Within DFT-r2SCAN, tetragonal Co8Fe [#139] is found to have a volume per atom of 11 Å3/atom.
Within DFT-r2SCAN, hexagonal Sn3Pt4Ge [#194] is found to have a volume per atom of 20 Å3/atom.
rhombohedral Al3MnSc2 [#166] was studied in DFT-r2SCAN, where its volume per atom equals 18 Å3/atom.
monoclinic Al2H6B3C3P5O20 [#4] was studied in DFT-HSE06, where its volume per atom equals 11 Å3/atom.
Within DFT-r2SCAN, trigonal NaHf6TaC6Bi2 [#164] is found to have a volume per atom of 15 Å3/atom.
Within DFT-r2SCAN, AcPaHf2N4 [R-3m] is found to have a volume per atom of 14 Å3/atom.
Within DFT-HSE06, rhombohedral KTiO4H3 [#148] is found to have a volume per atom of 14 Å3/atom.
tetragonal Ga3Cu12Ni [#123] was studied in DFT-r2SCAN, where its volume per atom equals 12 Å3/atom.
Within DFT-r2SCAN, trigonal Au2YCa2O4Cl [#164] is found to have a volume per atom of 18 Å3/atom.
cubic Fe2CuO4 was studied in DFT-r2SCAN, where its volume per atom equals 10 Å3/atom.
Within DFT-r2SCAN, triclinic Mg2S2Cl3 [#2] is found to have a volume per atom of 27 Å3/atom.
Within DFT-r2SCAN, Al6F19 [P1] is found to have a volume per atom of 11 Å3/atom.
Cs3CuWS5 [P21/m] was studied in r2SCAN+rVV10, where its volume per atom equals 34 Å3/atom.
Within DFT-r2SCAN, half-Heusler PtScSb [#216] is found to have a volume per atom of 21 Å3/atom.
orthorhombic Ta3HfSi2 [#42] was studied in DFT-r2SCAN, where its volume per atom equals 17 Å3/atom.
Within DFT-r2SCAN, monoclinic V3O7 [#5] is found to have a volume per atom of 12 Å3/atom.
Within DFT-PBEsol, rhombohedral Hf4RbN5 [#166] is found to have a volume per atom of 13 Å3/atom.
Bi4UNb10TcO36 [P-1] was studied in DFT-r2SCAN, where its volume per atom equals 13 Å3/atom.
Within DFT-r2SCAN, tetragonal Al2NiLi [#123] is found to have a volume per atom of 13 Å3/atom.
rhombohedral TiIn4Lu15N20 [#160] was studied in DFT-r2SCAN, where its volume per atom equals 13 Å3/atom.
Within r2SCAN+U, triclinic HgCu15NdSr39O64 [#1] is found to have a volume per atom of 14 Å3/atom.
Within DFT-HSE06, tetragonal BeB2O4 [#122] is found to have a volume per atom of 7 Å3/atom.
Within DFT-r2SCAN, triclinic Ce2Si2S7 [#2] is found to have a volume per atom of 23 Å3/atom.
Within HSEsol, orthorhombic TbCsTeCl2 [#62] is found to have a volume per atom of 34 Å3/atom.
rhombohedral DyRbTe2 [#166] was studied in DFT-HSE06, where its volume per atom equals 38 Å3/atom.
Within DFT-r2SCAN, InSi18As6 [C2/m] is found to have a volume per atom of 23 Å3/atom.
monoclinic BN2S2OF7 [#11] was studied in r2SCAN+rVV10, where its volume per atom equals 13 Å3/atom.
cubic AlPtSi [#216] was studied in DFT-r2SCAN, where its volume per atom equals 16 Å3/atom.
tetragonal VBO4 [#82] was studied in DFT-r2SCAN, where its volume per atom equals 14 Å3/atom.
Within r2SCAN+U, tetragonal Mn4NiO5 [#87] is found to have a volume per atom of 11 Å3/atom.
triclinic Ti2Mg3O7 [#2] was studied in DFT-r2SCAN, where its volume per atom equals 11 Å3/atom.
Within DFT-r2SCAN, tetragonal Co20B7 [#79] is found to have a volume per atom of 9 Å3/atom.